Calculated properties

With DFT-r2SCAN, we obtain for HfSi5N8 (R-3m) a lowest Γ-point phonon frequency excluding acoustic modes (imaginary reported as negative) of 110.6 cm-1, a mean electronic dielectric constant ε$_∞$ of 5.715 and an isotropically averaged refractive index n(λ → ∞) of 2.391.
With DFT-PBEsol, we obtain for BaAlSiH (P3m1, No. 156) (-2.4% biaxial strain parallel to (0001), zero out-of-plane strain) a strain energy of 13.20 meV per atom and a mean in-plane stress (negative in compression) of -4.589 GPa.
With MACE-MPA-0 (machine-learned potential), we obtain for CeNO4 (Cmcm) (+3% uniaxial strain along [100], other dimensions held) a strain energy of 2.306 meV per atom and a σ$_{uniaxial}$ (tensile > 0) of 1.325 GPa.
Calculations on δ-TiH$_2$ (Fm$\bar{3}$m, No. 225) with DFT-PBEsol yield a DOS near E$_F$ (about ±0.2 eV) of 0.564 states/eV per atom and an average v$_F$ of 1.948 10⁵ m/s.
With DFT-PBE, we obtain for YAuO2 (P63/mmc) (+1.5% biaxial strain in the (0001) plane) a static dielectric constant of 12.9.
Calculations on Mn$_5$PtNi$_4$ (P4/mmm, No. 123) with SevenNet-0 (machine-learned potential) yield a C$_{44}$ of 56.75 GPa, a Poisson's ratio ν$_H$ in the Hill approximation of 0.417, a longitudinal wave velocity of the polycrystalline aggregate of 4.685 km/s, a transverse sound velocity v$_t$ of the polycrystalline aggregate of 1.766 km/s and a θ$_D$ from elastic constants of 253.5 K.
With PET-OMat-S (machine-learned potential), we obtain for CsCl-type RuSi (Pm$\bar{3}$m, No. 221) a VRH shear modulus G of 118.1 GPa, an isotropic Young's modulus in the Voigt–Reuss–Hill (VRH) scheme of 305.8 GPa, a C$_{11}$ of 493.2 GPa, a C$_{12}$ of 126.5 GPa, a C$_{44}$ of 87.30 GPa and a Poisson's ratio ν$_H$ in the Hill approximation of 0.295.
Calculations on AlB$_3$N$_2$P$_2$ (P3m1, No. 156) with rev-vdW-DF2 yield a mean atomic volume of 13.8 Å3/atom.